Within r2SCAN with semicore states, an O atom (bonded to 2 In and 1 Zn at 1.86 to 2.06 Å) in amorphous InGaZnO4 of low density (5.24 g/cm³) (defect-free, quenched sample 1) (remark: such values missed their lab check; a learned potential made the glass) is found to have an oxygen-17 quadrupolar coupling C_Q of 3.04 MHz.

Within r2SCAN ΔSCF on r2SCAN+rVV10 geometries, a C atom (bonded to H, N and C; one of 2 alike) of intact adsorbed pyridine on GaAs(110) (clean surface) (θ = 0.74 nm⁻²) (remark: its lab check passed, but had no case like this; less sure, as electrons probably drifted into a level that the hole pulls down) is found to have a C 1s binding energy (referenced to the vacuum level of the adsorbate-free surface, calibrated to one measured line) of 290.96 eV.

Within RPBE on rescaled rev-vdW-DF2 geometries, Al in place of one Sc atom 4.8 Å below the Sc-terminated ScSi(010) surface (axes c < a < b) (remark: the same calculation in rev-vdW-DF2 missed its lab check on pure metals; run without spin, though it may be magnetic) is found to have an energy to replace one scandium atom with aluminum using the elemental solids as reservoirs of 2.38 eV.

the gas-phase reaction NiF2 + H2 → NiHF + HF was studied in ωB97M(2)//PBE0-D3(BJ) (remark: not checked against measurements), where its ΔH(298 K) of reaction equals 92.1 kJ mol⁻¹.

Within r2SCAN-D4//ωB97X-D3(BJ), Au–S bond scission on electron attachment to gas-phase AuS giving Au⁻ and neutral S (remark: not checked against measurements; includes a large, rough spin-orbit shift) is found to have a thermodynamic energy threshold E$_{thr}$ at 0 K of 0.77 eV.

an isolated He⁰–La⁰ atom pair (lowest-lying electronic state obtained) was studied in scalar-relativistic r2SCAN, where its energy of the HOMO with the atoms 2.4 Å apart equals -2.85 eV, its energy of the HOMO with the atoms 2.6 Å apart equals -2.87 eV, its energy of the HOMO with the atoms 2.8 Å apart equals -2.89 eV, its energy of the HOMO with the atoms 3 Å apart equals -2.90 eV and its energy of the HOMO with the atoms 3.25 Å apart equals -2.91 eV.

Within r2SCAN+rVV10//rev-vdW-DF2, BH2 adsorbed on Ir(111) precovered with 7.8 F per nm² (1.03 nm² cell) (remark: the same calculation in rev-vdW-DF2 missed its lab check on clean surfaces) is found to have a formation energy (reference species: BH$_3$(g), H$_2$(g)) of -2.59 eV and a change in adsorbate binding energy from the clean surface (positive = weakened, negative = strengthened) of 0.03 eV.

Within RPBE//r2SCAN+rVV10, the ligand transfer O* + BBr3 → O-BBr2* + Br*, which hands Br to a top Mo atom (originally bonded to 6 O) on bare α-MoO3(010) (1.29 nm² cell) (remark: not checked against measurements; a higher saddle may lie on the way; its electronic state is in doubt; the slab may be too thin) is found to have an energy barrier from the adsorbed state of 0.71 eV and an overall barrier (largest rise from any state to a later one) of 1.47 eV.

Within CCSD(T)//ωB97X-D3(BJ), the gas-phase electron-impact dissociative ionization IF$_5$ + e⁻ → F⁺ + IF$_4$ + 2e⁻ (remark: not checked against measurements) is found to have a thermodynamic energy threshold E$_{thr}$ at 0 K of 21.30 eV.

gadolinium- and germanium-doped Pca2_1 ZrO$_2$ with the two dopants on 6.25% and 3.12% of the cation sites respectively and 1.56% of the O sites vacant for charge compensation (zero stress, one Zr$_{29}$Gd$_2$GeO$_{63}$ special quasirandom structure (SQS)) was studied in r²SCAN (remark: not checked against measurements), where its bulk modulus (Voigt–Reuss–Hill average) equals 194 GPa and its VRH shear modulus equals 86 GPa.

Within HSE06 (partly with r2SCAN force constants) + T-matrix and Boltzmann transport, nitrogen at the antimony position in AlSb (aluminium antimonide) (neutral, defect concentration 1 × 10²⁰ cm⁻³) (remark: the same calculation in r2SCAN missed its lab check) is found to have a lattice thermal conductivity suppression (1 − κ$_L$/κ$_L$,0) at 300 K of 60 % and an additional thermal resistivity at 300 K of 22 m K/kW.

Mg$_2$Ir$_5$GaB$_2$ [P4/mbm] (crystal structure from r2SCAN) was studied in PBEsol, where its ρλ along the a axis at constant λ equals 21.0 ×10⁻¹⁶ Ω m², its (ρ₀λ)_c, constant mean free path equals 10.7 ×10⁻¹⁶ Ω m² and its ρ×λ figure of merit (constant mean free path, from the isotropic average of the conductivity tensor) equals 15.9 ×10⁻¹⁶ Ω m².

Within r2SCAN+rVV10, MeSH adsorbed on diamond(100)-(2×1), with one H on each dimer atom (associative (non-dissociative) adsorption at 0.99 nm⁻²) is found to have a q$_{ads}$ (Bader, net) of -0.01 e and a vacuum level shift upon adsorption of 0.28 eV.

interstitial H in amorphous In-Ga-Zn oxide (In:Ga:Zn = 2:1:2) (charge -1, with H bonded to Zn at 1.62 Å, In at 2.06 Å, and 2.48 Å from the nearest O) was studied in r²SCAN (remark: a learned potential made the glass; this method's wavenumbers just missed their lab check), where its highest harmonic vibrational frequency of H equals 1526 1/cm and its net atomic charge of H from Bader analysis equals -0.44 e.

Within r2SCAN ΔSCF on r2SCAN+rVV10 geometries, a Cl atom (bonded to Al of the surface) of reacted AlMe2Cl (split into C2H6Al (on Al and F) and Cl (on Al)) on (0001) surface of AlN with three fluorine atoms for every four outermost aluminum atoms (θ = 1.00 nm⁻²) (remark: its lab check passed, but had no case like this; the slab has an unscreened polarization field; the slab's own field lowers the top's lines by roughly 0.55 eV against the substrate's; other products may be lower) is found to have a Cl 2p3/2 binding energy (referenced to the vacuum level of the adsorbate-free surface, calibrated to one measured line) of 204.63 eV.

the dissociation step *Al(CH$_3$)$_3$ → *Al(CH$_3$)$_2$ + *CH$_3$ on the (111) facet of Rh was studied in harmonic transition-state theory on r2SCAN+rVV10//rev-vdW-DF2 (remark: the same calculation in rev-vdW-DF2 missed its lab check on barriers; the slab's lower magnetic state isn't used), where its log10 of the forward rate constant in s⁻¹ at 200 °C equals 12.2, its log10 of the forward rate constant in s⁻¹ at 300 °C equals 12.2, its log10 of the forward rate constant in s⁻¹ at 400 °C equals 12.2, its log10 of the backward rate constant in site⁻¹ s⁻¹ at 300 °C and unit coverages equals 9.6 and its log10 γ at 300 °C, γ = reaction probability per gas-surface collision equals 0.0.